First-principles data

A neutral La interstitial in La₃SnO₂ [I4/mmm] (30-atom supercell, elemental reference states) was studied in DFT (PBEsol), where its E_form equals 3.1 eV.
Within DFT (PBEsol), In substituting for Ti in B11 TiAu [P4/nmm] (1 in 16) is found to have a ΔE_sub of 0.9 eV.
A (001) slab of cobalt diselenide (CoSe₂) [Fd3̄m] (11.9 Å thick film) was studied in HSE06 hybrid DFT, where its density of electronic states g(E) within roughly 0.2 eV on either side of the Fermi level equals 0.433 states/eV per atom.
Within HSE06 hybrid DFT, Zr-site Hf (site 2 of 3) in Zr₃Ta₄C₇ [Cm] (1 in every 9 substituted) is found to have a density of electronic states g(E) within roughly 0.4 eV on either side of the Fermi level of 0.217 states/eV per atom.